Calculated properties

triclinic Fe10MnCo (#2) | DFT (r2SCAN) (remark: doubtful: the run may have ended in a false, metastable or unconverged electronic or spin state) | net spin moment: 2.27 Bohr magnetons per atom
La2MnAlO6 (P4/mmm) | DFT (LDA) | N(E) within ~0.2 eV of EF: 0.169 states/eV per atom | degree of spin polarisation around EF: 97.93 % | highest spin magnetic moment among all atomic sites: 3.727 μB
tetragonal CrHfPt6 (#123) | rMS-RPBEl | atomic volume: 15.2 Å^3/atom
rhombohedral BiAlO3 | DD-r2SCANH | theoretical bandgap: 4.74 eV